* Ti₂V₂C₃ (space group R3m), under 6 GPa: LAK calculated band gap E_g 0.00 eV